DFT results

Compound; Symmetry; System; Functional; Remark; Result
SrCaNI; P6̄m2, no. 187; -; GGA-PBEsol; -; wavenumber of the lowest-lying optical phonon at the Brillouin zone centre (negative if imaginary) 49.17 cm-1
BaSrGa2; C2; -; vdW-DF3-opt2; doubtful: it includes the strain energy of another functional's geometry; enthalpy of formation -0.4 eV per atom
CsLiZrF6; P312; +3% biaxial strain in the (0001) plane, other dimensions held; SG4; -; hole effective mass (harmonic mean over directions) 3.557 mₑ
Pb2IrO4; I4/mmm; -; OFR2; -; enthalpy of formation -0.9 eV per atom
C₄H₆N₆O₃; C2/c, no. 15; -1.2% (001) biaxial strain; HSE06+D3; -; d_max from O to its first coordination shell 1.352 Å
Sn₃Pb₃S₂Te₄; Pm, no. 6; -; MACE-MPA-0 (machine-learned potential); -; enthalpy of formation -0.4 eV per atom
HfNbSnS₆; P3̄1m, no. 162; -; SCAN+rVV10; doubtful: it includes the strain energy of another functional's geometry; enthalpy of formation -1.1 eV per atom
Na₂SnBrI₃; I4mm, no. 107; 3 GPa; GGA-PBEsol; doubtful: the k-mesh, or the interpolation on it, may be too coarse; average electron effective mass 0.10 mₑ
NbSiSe; P4/nmm; +1.6% biaxial strain in the (001) plane; r2SCAN+D3(BJ); -; relative change in the (001) interplanar spacing -1.686 %
Au₂CoSn; Fm3̄m, no. 225; -; GGA-PBEsol; not the ground state; enthalpy of formation 0.2 eV per atom
Mn2Ge; P63/mmc; -; GGA-PBEsol; -; "DOS within ~0.2 eV of EF 0.953 states/eV per atom; spin polarisation of the electronic states near the Fermi level -20.04 %; largest on-site spin moment 2.191 μ_B; E_MCA (positive: easy axis, negative: easy plane) 0.163 meV atom⁻¹; magnetocrystalline anisotropy energy density (positive for an easy axis) 2.155 MJ/m³; element-resolved orbital moment for the most magnetic element 0.029 μ_B"
CrAl; Fd3̄m, no. 227; -1.5% (110) biaxial strain; PBEsol+DMFT; -; "max. long-lived d moment (PM state) 0.086 μ_B; maximum short-time (τ = 0) d-shell moment 1.962 μ_B; quasiparticle mass renormalisation 1.275"